Formula; Space group; System; Method; Remark; Formation energy [eV]
hexagonal InGaS2; P-6m2, hexagonal; H(i)× center, 32-atom host supercell, chemical potentials taken from the elemental phases; DFT-LDA; doubtful: it includes the strain energy of another functional's geometry; 1.0
Ta3Al5; Pmmm; neutral Al vacancy (site 2 of 4), 32-atom cell, Al-rich; PET-OMat-S (machine-learned potential); -; 1.6
WVS4; P-6m2; neutral W vacancy, 24-atom cell, from the pure elements; PBE+D3(BJ); -; 6.4
CdAs2O6; P-31m; neutral As vacancy, 27-atom cell, from the pure elements; MACE-MPA-0 (machine-learned potential); -; 11.2
Mg5ZnO6; P31m; neutral O vacancy (site 2 of 3), 36-atom cell, from the pure elements; r2SCAN meta-GGA; -; 6.8
GeSi2N4; Imma; neutral N vacancy (next to 1 Ge and 3 Si), 28-atom cell, from the pure elements; SevenNet-l3i5 (machine-learned potential); -; 3.3
hexagonal TaMoS2Se2; P-6m2, hexagonal; V(Se)× center, 24-atom host supercell, chemical potentials taken from the elemental phases; PET-OMAD-S (machine-learned potential); doubtful: it includes the strain energy of another functional's geometry; 2.5
tetragonal TaAl; P4/mmm, tetragonal; Al(Ta)× center, Ta-rich limit, 32-atom supercell; MACE-MPA-0 (machine-learned potential); -; 0.4
rhombohedral PbCdSSe; R3m, rhombohedral; V(S)× center, 28-atom host supercell, chemical potentials taken from the elemental phases; DFT-LDA; doubtful: it includes the strain energy of another functional's geometry; 2.7
tetragonal Zn4Te2SeS; P-42m, tetragonal; Te(S)× center, 32-atom host supercell, chemical potentials taken from the elemental phases; PBE+D3(BJ); doubtful: it includes the strain energy of another functional's geometry; 1.0
orthorhombic GaAl5As6; Pmm2, orthorhombic; V(As)× center (site 1 of 4), 24-atom host supercell, chemical potentials taken from the elemental phases; GGA-PBEsol; -; 3.8
HfTiTe4; -; V(Ti)× center in a sheet, 36-atom host supercell, chemical potentials taken from the elemental phases; rev-vdW-DF2; doubtful: it includes the strain energy of another functional's geometry; 3.7
monoclinic YSc2N3; P2/m, monoclinic; Y(Sc)× center (site 1 of 3), 24-atom host supercell, chemical potentials taken from the elemental phases; DFT-LDA; doubtful: it includes the strain energy of another functional's geometry; 0.1
Zr2AlN MAX phase; -; V(N)× center, 32-atom host supercell, chemical potentials taken from the elemental phases; GGA-PBE; -; 4.4
ilmenite-type lithium niobate; -; H(i)× center, 40-atom host supercell, chemical potentials taken from the elemental phases; GGA-PBE; doubtful: it includes the strain energy of another functional's geometry; 1.3
orthorhombic Hf3ZrO8; Amm2, orthorhombic; V(O)× center (site 1 of 6), 24-atom host supercell, chemical potentials taken from the elemental phases; GGA-PBE; -; 5.9